DFT results

compound & symmetry & system & method & remark & result \\
\hline
Ca3Zn2Ga & P4/mmm, No. 123 & - & HSE & - & DOS within ~0.2 eV of EF 0.496 states/eV per atom \\
Pd2P4SO11 & P2, No. 3 & - & r²SCAN & - & enthalpy of formation -1.7 eV/atom \\
Sr2PtH4 & I4/mmm, No. 139 & biaxially strained by +2% in the (001) plane & GGA-PBEsol & - & elastic strain energy 3.124 meV per atom; mean biaxial stress (tension positive) 1.859 GPa \\
Li3Pb & Fm-3m & at 3 GPa & HSE & without LO-TO splitting & maximum zone-center phonon frequency (no LO-TO splitting) 378 cm⁻¹ \\